Simulation summary

| Compound | System | Functional | Remark | Result |
|---|---|---|---|---|
| Ru adatom on P-precovered Ru(0001) (5.9 P/nm²) | cell cross-section 1.02 nm^2 | rev-vdW-DF2 | the surface itself rearranges | net Bader charge on the adsorbate 0.11 e; work function change on adsorption -0.25 eV; highest harmonic wavenumber of the adsorbate 193 cm-1 |
| TaCl5 adsorption complex on clean W(110) | adsorbed as the whole molecule, 0.88 per square nanometre | r2SCAN+rVV10 | partly dissociated, with a bond stretched by over 18%; at best metastable, as a reacted form is lower in r2SCAN+rVV10 | net Bader charge on the adsorbate -1.30 e; work function change on adsorption 0.05 eV |
| Mo((CH3)3CN)2(N(CH3)2)2 adsorbed on Mo(110) precovered with 4.6 H per nm² | cell cross-section 1.75 nm^2 | rev-vdW-DF2 | - | net Bader charge on the adsorbate -1.53 e; work function change on adsorption -1.27 eV; highest harmonic wavenumber of the adsorbate 3068 cm-1 |
| trifluoroacetylacetone (enol) adsorbed on hydroxylated monoclinic ZrO2(-111), with 4.5 bridging OH per nm² | adsorbed as the whole molecule, 0.75 per square nanometre | r2SCAN+rVV10 | at best metastable, as a reacted form is lower in r2SCAN+rVV10; a bond of the surface opens | net Bader charge on the adsorbate -0.25 e; vacuum level shift on adsorption 0.17 eV |
| SiH2(NEt2)2 adsorbed on bare α-Al2O3(0001) | adsorbed as the whole molecule, 0.73 per square nanometre | r2SCAN+rVV10 | partly dissociated, with a bond stretched by over 18% | net Bader charge on the adsorbate 0.00 e; vacuum level shift on adsorption -0.46 eV |
| CH4 on a free-standing WS2 monolayer | adsorbed as the whole molecule, 0.72 per square nanometre | r2SCAN+rVV10 | - | net Bader charge on the adsorbate 0.00 e; vacuum level shift on adsorption -0.02 eV |
| phenol adsorbed on amorphous SiO2 with 4.1 OH per nm² | adsorbed as the whole molecule, 0.69 per square nanometre | r2SCAN+rVV10 | one small patch, and a learned potential made the glass; the surface is metastable, as it has a lower form | net Bader charge on the adsorbate 0.04 e; vacuum level shift on adsorption 0.12 eV |
| HCO* on CHC-precovered Rh(111), 4.0 CHC nm⁻² | cell cross-section 1.01 nm^2 | rev-vdW-DF2 | the surface itself rearranges; the layer rearranges into a lower form than its reference | net Bader charge on the adsorbate -0.39 e; work function change on adsorption 0.03 eV; highest harmonic wavenumber of the adsorbate 2866 cm-1 |
| SiMe3(NMe2) adsorbed on bare Si(100), with buckled dimers (p(2×2)) | adsorbed as the whole molecule, 0.85 per square nanometre | r2SCAN+rVV10 | - | net Bader charge on the adsorbate -0.06 e; vacuum level shift on adsorption -1.41 eV |
| CO2 adsorbed on Ir(111) precovered with 3.9 C per nm² | 1.03 nm² cell | rev-vdW-DF2 | the search may have missed a lower arrangement of the layer | net Bader charge on the adsorbate -0.02 e; work function change on adsorption -0.10 eV; highest harmonic wavenumber of the adsorbate 2328 cm-1 |